Calculations on Ca1 Mn1 O1 S1 (100) (Cmc21, orthorhombic) (3.7 Å film) with HISS (remark: not the ground state; doubtful: the cells may differ in a second way, such as a distortion that only some of them made, so their differences needn't come from the stated change) yield a valence band maximum below the vacuum level of 5.23 eV.
Calculations on Ru2 Si1 (Pnma, orthorhombic) with PBEsol yield a density of states within about 0.4 eV of the Fermi energy of 0.779 states/eV per atom.
With r²SCAN+D3(BJ), we obtain for ordered Mg0.5Hg0.5Te (110) (I-42d, tetragonal) (9.1 Å film) a valence band maximum below the vacuum level of 5.61 eV.
Calculations on ordered HfAs0.5P0.5 (P63/mmc, hexagonal) with PBEsol yield a density of states within about 0.2 eV of the Fermi energy of 0.227 states/eV per atom, a Hill shear modulus of 85.72 GPa, a VRH-averaged elastic modulus E of 215.3 GPa, an elastic modulus C11 of 218.5 GPa, an elastic modulus C12 of 99.83 GPa and an elastic modulus C13 of 109.2 GPa.
Calculations on Si substituting for As (site 2 of 3) in SrPt4As6 (C2/c) (1 in 24) with r2SCAN yield a unit-cell parameter a of 8.647 Å, a lattice parameter b of 8.350 Å, a c-axis lattice parameter of 12.04 Å, a mean dopant–neighbour distance over the 4 closest atoms of 2.413 Å and a volumetric strain based on volume per atom of -0.227 %.
Calculations on substitutional tin on the arsenic site (next to 4 Al) in ordered Ga0.25Al0.75P0.25As0.75 (Amm2, orthorhombic) (1 in 18) with MACE-MPA-0 (machine-learned potential) yield a substitution energy E_sub of 1.77 eV.
Calculations on F6 Mn2 Sr1 (C2/m, monoclinic) with HSE06 (remark: not the ground state) yield a formation enthalpy of -3.28 eV per atom.
With r2SCAN, we obtain for a (110) film of Al2 Fe1 Mn1 (about 8 Å thick, with In for the outermost Al) a magnetization M of 1.34 μB per atom.
Calculations on a neutral Ta vacancy (next to 12 Co, 2 Nb and 2 Ta) in TiTa2NbCo8 (Pmm2) (24-atom cell) with r2SCAN yield a density of states within about 0.4 eV of the Fermi energy of 1.133 states/eV per atom, a near-EF spin polarization of -15.00 %, a total magnetization of the cell of 20.08 μ_B and a largest local spin magnetic moment μ_spin of 1.578 μ_B.
With r2SCAN, we obtain for the (11-20) surface of BaCa2Zn2Ga2 (R-3m) (6.8 Å film) a density of states within about 0.2 eV of the Fermi energy of 0.821 states/eV per atom.
With vdW-DF, we obtain for a neutral tellurium vacancy (site 1 of 5) in ordered Cd0.8Zn0.2Te (Cm, monoclinic) (30-atom cell, from the pure elements) (remark: doubtful: it includes the strain energy of another functional's geometry) a defect formation enthalpy ΔHf of 1.82 eV.
Calculations on Al1 C2 Cs1 O6 (P-1, triclinic) with LDA yield a calculated VBM–CBM gap of 4.28 eV.
With HSE06, we obtain for LiNbO3-type magnesium titanium trioxide (R3c, rhombohedral) a calculated largest energy gap near the Fermi level of 5.114 eV and a calculated energy gap between occupied and unoccupied states of 5.114 eV. Measurements on MgTiO3 (R-3) find a band gap of 3.7 eV (298 K).
With PET-OMat-S (machine-learned potential), we obtain for substitutional magnesium on the zinc site in Ag1 Sc1 Y1 Zn1 (F-43m, cubic) (1 in 8) a substitution energy E_sub of 0.71 eV.
Calculations on Co1 Ni1 Ti1 Zn1 (100) (I-4m2, tetragonal) (3.8 Å film) with r²SCAN+rVV10 yield a surface energy of 2.50 J/m2.
Calculations on a sheet of Br2 Cd1 I2 Pb1 (C2/m, monoclinic) (1 layer) with N12 yield a conduction-band effective mass of 0.77 mₑ.
With r²SCAN+rVV10, we obtain for Hf4NiPd7Sn4 (P-43m) (remark: doubtful: the cell and its end members may not have kept one structure) a mixing energy relative to HfPd2Sn and HfNi2Sn in the Fm-3m structure of 10.13 meV/atom.
With PBEsol, we obtain for Al4 Ir3 Pt1 (110) (P4/mmm, tetragonal) (10.3 Å film) a density of states within about 0.2 eV of the Fermi energy of 0.457 states/eV per atom.
With r2SCAN, we obtain for ordered BaZnSi0.5Sn0.5 (11-20) (P-6m2, hexagonal) (4.5 Å film) a valence band maximum below the vacuum level of 2.96 eV.
Calculations on Ca2Ru3O8 (P1) with TASK yield a largest local spin magnetic moment μ_spin of 1.635 μ_B.
With r2SCAN, we obtain for substitutional zinc on the gallium site in beta-silver gallate (1 in 8) (remark: doubtful) a substitution energy E_sub of 2.72 eV.
With HSE06, we obtain for substitutional sulfur on the bromine site in Ba1 Br2 H2 O7 (C2/c, monoclinic) (1 in 4) a unit-cell parameter a of 12.95 Å, a lattice parameter b of 8.087 Å, a c-axis lattice parameter of 9.050 Å, a mean dopant–neighbour distance over the 3 closest atoms of 1.471 Å and a volumetric strain based on volume per atom of -0.584 %.
With r²SCAN+SOC, we obtain for AlB2-type tantalum diboride (10-11) (4.1 Å film) a calculated VBM–CBM gap of 0.00 eV. Experimentally, bulk TaB2 (P6/mmm) has a band gap of 0 eV (metallic, no gap).
With HSE06, we obtain for AgBO2 (C2/c) a unit-cell parameter a of 6.193 Å, a lattice parameter b of 8.546 Å, a c-axis lattice parameter of 4.043 Å, a crystal density of 4.980 g cm⁻³, a mean NN distance of 1.650 Å and a conventional unit cell angle β of 110.1 deg.
Calculations on B2 cobalt monoaluminide (Pm-3m, cubic) with r2SCAN yield a density of states within about 0.4 eV of the Fermi energy of 0.455 states/eV per atom.
Calculations on neutral selenium on the molybdenum site (site 2 of 2) in Mo2 Nb1 Se8 W1 (Cm, monoclinic) (24-atom cell, from the pure elements) with rVV10 yield a defect formation enthalpy ΔHf of 4.46 eV.
With vdW-DF3-opt2, we obtain for Cs2BaSrTe2F2 (P4mm) a mean atomic volume of 32.1 Å³ per atom.
Calculations on Ag5 Au1 Zn6 (C2/m, monoclinic) with r2SCAN yield a unit-cell parameter a of 14.12 Å, a lattice parameter b of 6.156 Å, a c-axis lattice parameter of 4.473 Å, a crystal density of 10.06 g cm⁻³, a mean NN distance of 2.701 Å and a conventional unit cell angle β of 106.6 deg.
Calculations on Cu2 Hf1 S2 Se1 (C2/m, monoclinic) with HSE06 yield a mean atomic volume of 20.3 Å³ per atom.
Calculations on the (110) surface of HgGeSb2 (I-42d) (9.0 Å film) with r²SCAN+SOC (remark: doubtful: it includes the strain energy of another functional's geometry) yield a surface energy of 0.42 J/m2.
With PBEsol, we obtain for Cr1 Rh4 (110) (I4/m, tetragonal) (12.6 Å film) a density of states within about 0.2 eV of the Fermi energy of 1.322 states/eV per atom, a near-EF spin polarization of 14.98 % and a largest local spin magnetic moment μ_spin of 1.742 μ_B.
With HSE06, we obtain for a neutral rhodium vacancy (next to 8 Rh and 4 Ti) in Rh5 Ti1 Zn2 (I4/mmm, tetragonal) (32-atom cell) a density of states within about 0.4 eV of the Fermi energy of 0.467 states/eV per atom.